VRh2Ir [Ama2] by r2SCAN meta-GGA -> stiffness coefficient c44 178 GPa, stiffness coefficient c55 131 GPa, stiffness coefficient c66 126 GPa
intermetallic NbPd₁₂In₃ [No. 123] by r2SCAN meta-GGA -> ε_2^inter(0.5 eV) 51, ε_2^inter(0.75 eV) 46, ε_2^inter(1 eV) 36, ε_2^inter(1.25 eV) 39, ε_2^inter(1.5 eV) 45, ε_2^inter(2 eV) 30